Computed values

- bare, unpassivated (-111) surface of the monoclinic polymorph of ZrO2, F atom (in F5W; bonded to W, and to Zr of the surface; F-W 2.06 Å, F-surface Zr 2.19 Å) of reacted WF6 (split into F5W (on O and Zr) and F (on Zr)), areal coverage of 0.75 per square nanometer: r²SCAN+rVV10 (remark: other products may be lower) z − z(top heavy atom of the adsorbate-free surface) 0.8 Å